Computed values

NH4NaLi2Lu3Be2F17 (space group R3)
functional: hybrid DFT (HSE06)
calculated band-gap energy: 9.07 eV

Ge-I
functional: hybrid DFT (HSE06)
calculated band-gap energy: 0.77 eV

barium titanium oxide Ba3TiO5 (space group R3c)
functional: G0W0 with spin-orbit coupling
calculated band-gap energy: 4.98 eV

titanium tantalum vanadium carbide TiTa2VC2 (space group P3m1)
functional: DFT (r2SCAN)
calculated band-gap energy: 0.00 eV